CaSnGeO5 (C2/c) was studied in r2SCAN, where its mean atoms-in-molecules (AIM) basin volume for Ca equals 12.3 Å3, its mean atoms-in-molecules (AIM) basin volume for Sn equals 9.7 Å3, its mean atoms-in-molecules (AIM) basin volume for Ge equals 7.8 Å3 and its mean atoms-in-molecules (AIM) basin volume for O equals 14.6 Å3.
Within r2SCAN, Ca3Pd4Si2 (C2/m) is found to have a mean atoms-in-molecules (AIM) basin volume for Ca of 14.3 Å3, a mean atoms-in-molecules (AIM) basin volume for Pd of 24.6 Å3 and a mean atoms-in-molecules (AIM) basin volume for Si of 20.6 Å3.
rhombohedral Mg3MnRh3 (R-3m, #166) was studied in r2SCAN, where its mean atoms-in-molecules (AIM) basin volume for Mg equals 5.9 Å3, its mean atoms-in-molecules (AIM) basin volume for Mn equals 14.5 Å3 and its mean atoms-in-molecules (AIM) basin volume for Rh equals 27.5 Å3.
Within r2SCAN, orthorhombic ordered In0.2Ga0.8 (Fmmm, #69) is found to have a mean atoms-in-molecules (AIM) basin volume for In of 22.9 Å3 and a mean atoms-in-molecules (AIM) basin volume for Ga of 18.8 Å3.
Within r2SCAN+rVV10, orthorhombic Cs4F2H3K (Immm, #71) is found to have a mean atoms-in-molecules (AIM) basin volume for Cs of 38.0 Å3, a mean atoms-in-molecules (AIM) basin volume for K of 22.3 Å3, a mean atoms-in-molecules (AIM) basin volume for H of 17.9 Å3 and a mean atoms-in-molecules (AIM) basin volume for F of 19.0 Å3.
tetragonal Fe3Mn (I4/mmm, #139) was studied in r2SCAN, where its mean atoms-in-molecules (AIM) basin volume for Mn equals 11.6 Å3 and its mean atoms-in-molecules (AIM) basin volume for Fe equals 12.5 Å3.
orthorhombic NPdV3 (Cmcm, #63) was studied in r2SCAN, where its mean atoms-in-molecules (AIM) basin volume for V equals 10.4 Å3, its mean atoms-in-molecules (AIM) basin volume for Pd equals 19.6 Å3 and its mean atoms-in-molecules (AIM) basin volume for N equals 9.6 Å3.
trigonal BaBiCl6Cs (P-31c, #163) was studied in r2SCAN+rVV10, where its mean atoms-in-molecules (AIM) basin volume for Cs equals 39.5 Å3, its mean atoms-in-molecules (AIM) basin volume for Ba equals 28.4 Å3, its mean atoms-in-molecules (AIM) basin volume for Bi equals 20.3 Å3 and its mean atoms-in-molecules (AIM) basin volume for Cl equals 37.6 Å3.